When tetragonal Sn2Fe13Ge (P4/mmm) is calculated with SCAN+rVV10 (remark: doubtful: it includes the strain energy of another functional's geometry), the E_form is 0.0 eV per atom.
When trigonal Ni3MgLi2H9 (P-3m1) is calculated with HSE06 (remark: doubtful: it includes the strain energy of another functional's geometry), the E_form is -0.3 eV per atom.
When melilite-type ZnSr2Ge2OS6 is calculated with PBEsol, the E_form is -1.3 eV per atom.
We ran PBEsol on tetragonal PdNi3Si4 (I4mm) and found that its E_form is -0.5 eV per atom.